Simulation summary

[HSE06] monoclinic C6H5O4N2F (space group P21/c, no. 14): calculated band gap = 4.54 eV
[r2SCAN] triclinic Ca7PtSn16O32 (space group P1, no. 1): bulk elastic modulus = 77 GPa
[HSE06+D3] YAu3(NO2)4(NO3)16 (space group P-1): calculated band gap = 3.48 eV
[HSE06] hexagonal Tl3(CO3)F (space group P63/m, no. 176): calculated smallest direct gap = 3.91 eV, bandgap calculated with spin–orbit coupling (SOC) = 3.33 eV
[r2SCAN+rVV10] orthorhombic Ca3Cu4Ge4 (space group Immm, no. 71): modulus of elasticity in shear = 53 GPa, E-modulus = 130 GPa
[r2SCAN+rVV10] tetragonal MgHg2CdTe4 (space group I-42m, no. 121), (102) slab: surface energy σ = 0.34 J m-2
[r2SCAN] Hf5AgSn3 (space group P63/mcm): enthalpy of formation = -0.36 eV per atom
[r2SCAN] tetragonal YCu6Si2 (space group P4/mmm, no. 123): enthalpy of formation = -0.31 eV per atom
[r2SCAN] monoclinic CaY2Se4 (space group P2/m, no. 10): enthalpy of formation = -2.22 eV per atom
[r2SCAN+rVV10] tetragonal Cd4BeTe5 (space group I-4, no. 82), (132) slab: electron affinity (semilocal DFT) = 3.97 eV, ionisation energy I at the semilocal level = 5.53 eV
[r2SCAN] orthorhombic Y20CoSi11 (space group Amm2, no. 38): D_calc = 4.51 g/cm3, energy above the convex hull of competing phases = 21 meV atom⁻¹, cohesive energy = 5.03 eV per atom, density of states at the Fermi energy = 0.46 per eV per atom
[r2SCAN+rVV10] monoclinic Cd2InBi5 (space group C2/m, no. 12): D_calc = 9.36 g/cm3, energy above the convex hull of competing phases = 107 meV atom⁻¹, cohesive energy = 2.16 eV per atom, density of states at the Fermi energy = 0.46 per eV per atom
[r2SCAN] rhombohedral Li4Sc2O5 (space group R3m, no. 160): enthalpy of formation = -2.83 eV per atom
[r2SCAN] tetragonal double perovskite Sr2GaSbO6, (121) slab (remark: may be polar): surface energy σ = 1.36 J m-2
[r2SCAN] triclinic Mn4Al11 (space group P-1, no. 2): √⟨v_F²⟩ = 3.28 10⁵ m/s, a-axis plasma frequency = 2.29 eV, Drude plasma frequency for E ∥ b = 2.89 eV, ωp (E ∥ c) = 2.30 eV
[a fit to the RPA's screening (on r2SCAN's bands)] tetragonal Na4AgCl5 (space group I4/m, no. 87): range-separation parameter μ = 1.28 Å⁻¹